crystal & symmetry & method & static permittivity \\
\hline
BaSrZnO3 & Cmcm, No. 63 & DFT-r2SCAN & 13.8 \\